| crystal | system | functional | remark | initial-state contribution to the O 1s binding energy shift from the average over O atoms in the defect-free film [eV] | O 1s BE shift (initial state only, same atom, defective minus pristine) [eV] |
|---|---|---|---|---|---|
| amorphous InZnO_x (In/Zn = 1/2) | O atom (bonded to 2 In and 1 Zn; to 2 In and 2 Zn without the defect; 2.71 Å from the defect) at interstitial H (charge +1; as a hydroxyl; nearest metals Zn at 2.3 Å, In at 2.7 Å, Zn at 2.8 Å, In at 2.9 Å and Zn at 3.0 Å) | r²SCAN | not checked against measurements; a learned potential made the glass; includes a lasting rearrangement of the glass; without the cell's charged background, about 0.2 eV higher per unit of positive charge; with the core hole its sign may differ | -0.51 | -0.31 |